{"formula": "hydrogen interstitial (H_i) in a-In-Ga-Zn-O with In:Ga:Zn = 1:3:2", "case": "averaged over sites, EF = CBM, ½H₂ reference", "xc": "DD-PBE0", "remark": "a learned potential made the glass; not checked against measurements", "E_f (q = +1) [eV]": 0.15, "formation energy E_form at net charge -1, using only hydride-type structures at net charge -1 [eV]": 0.41}
{"formula": "Ti(NH2)Cl adsorbed on N/Ti-terminated TiN(100)", "xc": "RPBE//rev-vdW-DF2", "remark": "the same calculation in rev-vdW-DF2 missed its lab check", "E_f (vs. Ti(s), HCl(g), NH₃(g), H₂(g)) [eV]": -1.87}
{"formula": "N on O's site in amorphous In-Ga-Zn oxide (In:Ga:Zn = 5:1:3)", "case": "at an O site originally bonded to Ga at 1.92 Å, Zn at 2.14 Å, In at 2.26 Å, In at 2.28 Å, Fermi level at the conduction band minimum, against ½N2 and ½O2", "xc": "HISS", "remark": "a learned potential made the glass; not checked against measurements, and a related check on crystals missed; one site in one model", "E_f (q = +1) [eV]": 5.26, "E_f (q = -1) [eV]": 3.52}
{"formula": "P atom adsorbed on the Mo(110) surface", "xc": "optB88-vdW//rev-vdW-DF2", "remark": "the same calculation in rev-vdW-DF2 missed its lab check", "formation energy with PH₃(g) and H₂(g) as reference states [eV]": -2.38}
{"formula": "Al(dmap)I adsorbed on Al/Ni-terminated NiAl(110)", "case": "dmap: 1-dimethylamino-2-propoxide", "xc": "RPBE//rev-vdW-DF2", "remark": "the same calculation in rev-vdW-DF2 missed its lab check", "formation energy (against Al(s), CH4(g), H2O(g), NH3(g), HI(g) and H2(g)) [eV]": 2.85}
{"formula": "Ir(CH3C(O)CC(CH3)O) adsorbed on Ir(211)", "xc": "rev-vdW-DF2", "remark": "this method missed its lab check", "E_f (vs. Ir(s), CH₄(g), H₂O(g), H₂(g)) [eV]": 4.28}
{"formula": "CH2C(CH)OH adsorbed on Ni(111)", "xc": "rev-vdW-DF2", "remark": "this method missed its lab check", "formation energy relative to CH₄(g), H₂O(g) and H₂(g) [eV]": 3.01}
{"formula": "vacant O site near the interface of SiO₂ on both polar faces of GaN", "case": "a-SiO₂/GaN(0001̄) N-face, interface 2, 1.4 Å into the a-SiO₂, site bonded to 2 Si, EF = E_VBM(GaN), O₂ molecule reference", "xc": "r2SCAN", "remark": "one site in one model; includes a wider rearrangement of the stack; not converged with the cell's size; not checked against measurements", "E_f (q = +2) [eV]": 1.24}
{"formula": "interstitial oxygen in amorphous Ga₂O₃", "case": "site relaxing to a peroxide at q = 0, d(O–Ga) = 1.93, 1.96 Å on the first O and 2.03, 2.12 Å on the second, EF = E_CBM, μ_O = ½E(O₂)", "xc": "HSE06", "remark": "a learned potential made the glass; not checked against measurements, and a related check on crystals missed; a single hole may be bound too weakly; one site in one model; a lower form of another sort isn't counted", "E_f (q = -1) [eV]": 0.08}
{"formula": "self-trapped holes (a peroxide at charge +2) in amorphous InGaZnO4 (cooled at 3 K/ps)", "case": "on atoms within a few Å of an O site at the top of the valence band, originally bonded to Ga at 1.80 Å, Zn at 1.91 Å, Zn at 1.98 Å, Fermi level at the conduction band minimum, against the perfect film", "xc": "r2SCAN", "remark": "a learned potential made the glass; not checked against measurements, and a related check on crystals missed; a single hole may be bound too weakly; one site in one model; the holes would rather be in the valence band", "E_f (q = +1) [eV]": 1.62}
{"formula": "interstitial H defect in the near-interface region of an amorphous HfO₂/monolayer WSe₂ stack", "case": "0.3 Å into the monolayer WSe2 from interface 1, bonded to 1 O at charge +1, bonded to 1 Hf at charge -1, Fermi level at the VBM of monolayer WSe2, against H2 molecules", "xc": "r2SCAN+rVV10", "remark": "one site in one model; not checked against measurements", "E_f (q = 0) [eV]": 1.66}
{"formula": "Ta(CH₃C(CH₂)CH₃)I4/Al₃Ta(110) (Al-terminated)", "xc": "RPBE//rev-vdW-DF2", "remark": "the same calculation in rev-vdW-DF2 missed its lab check", "E_f (vs. Ta(s), CH₄(g), HI(g), H₂(g)) [eV]": 1.12}
{"formula": "cyclo[CCHCH2CHCHCHCH2CH] adsorbed on Rh(111)", "xc": "rev-vdW-DF2", "remark": "this method missed its lab check", "formation energy with CH₄(g) and H₂(g) as reference states [eV]": 6.69}
{"formula": "adsorbed CHCHC on Pt(111)", "xc": "rev-vdW-DF2", "remark": "this method missed its lab check", "formation energy with CH₄(g) and H₂(g) as reference states [eV]": 3.40}
{"formula": "a-In-Zn-O (In:Zn = 5:1) containing an F_i defect", "case": "fluoride site in the -1 state, F bound to 2 In (2.16, 2.20 Å), EF at the CB edge, ref. ½F₂", "xc": "r2SCAN", "remark": "a learned potential made the glass; not checked against measurements; one site in one model", "E_f (q = -1) [eV]": -3.03}
{"formula": "CH₂CHC on the Si-terminated PtSi(011) surface (axes b < a < c)", "xc": "rev-vdW-DF2", "remark": "this method missed its lab check", "formation energy with CH₄(g) and H₂(g) as reference states [eV]": 3.71}